DFT results

Calculations on the (100) surface plane of CuIr2Nb (I4/mmm, No. 139) (5.9 Å film) with vdW-DF3-opt1 yield a density of states within about 0.2 eV of the Fermi energy of 0.966 states/eV per atom.
Calculations on TaNb7N8 (P-6m2) with PBEsol yield a density of states within about 0.4 eV of the Fermi energy of 0.206 states/eV per atom, a highest Γ-point phonon frequency of the simulation cell of 663.0 cm⁻¹ and an enthalpy of mixing ΔH_mix from the P63/mmc end members NbN and TaN of -1.942 meV per atom.